According to DFT (r2SCAN), recoil-free γ-ray resonance absorption by gold-197 in Zn₃Au₄ in Im3̄m, no. 229 has an Au quadrupole splitting of 0.79 mm/s, an electric field gradient Vzz at Au of 7.47 ×10²¹ V/m² and an EFG asymmetry parameter η at the Au site of 0.00.